{"compound": "unsupported 8-cation-layer HfO₂ (112) slab cleaved from the tetragonal P42/nmc phase", "system": "both surfaces with 1 × (2 F in place of one O) per 36 Å² cell each, indexed to a 3.6 Å × 3.6 Å × 5.2 Å cell", "method": "one-shot HSE06 on r2SCAN+rVV10 orbitals and geometries", "remark": "not checked against measurements; the bare film is only metastable; it may have no barrier to the lower form; only metastable", "formation energy of the F-substituted slab from the clean slab and HF with loss of H₂O, per O replaced by 2 F (negative if favourable) [eV]": -3.416, "Δ(E_vac − E_VBM) relative to the bare film (bulk VBM, mean of the two faces) [eV]": 2.86}
{"compound": "unsupported (100) nanosheet comprising 6 cationic layers of orthorhombic Pca21-ZrO₂", "system": "polar c axis, coverage of 1 HF per 26 Å² on each face", "method": "r2SCAN on r2SCAN+rVV10 geometries", "remark": "not checked against measurements; the bare film is only metastable", "total-energy change on adsorption per HF added to the pristine slab (negative if stabilizing) [eV]": -2.331}
{"compound": "unsupported (010) nanosheet comprising 6 cationic layers of orthorhombic Pca21-Hf₀.₅Zr₀.₅O₂", "system": "c-axis polarization, alternating hafnium and zirconium planes, H₂O uptake of 4 per 27 Å² per side", "method": "LDA on r2SCAN+rVV10 geometries", "remark": "the same calculation in r2SCAN+rVV10 missed its lab check; the bare film is only metastable", "total-energy change on adsorption per H₂O added to the pristine slab (negative if stabilizing) [eV]": -1.595}